Within derived from G0W0 from r2SCAN (with r2SCAN's spin-orbit coupling added), TaI2Br2 (space group Immm) is found to have a theoretical absolute difference between the G0W0+SOC band gap and 0.95 eV of 1.04 eV.

tetragonal Ca2IrH5 (space group I4mm) was studied in derived from G0W0 from r2SCAN (with r2SCAN's spin-orbit coupling added), where its theoretical absolute difference between the G0W0+SOC band gap and 0.95 eV equals 1.08 eV.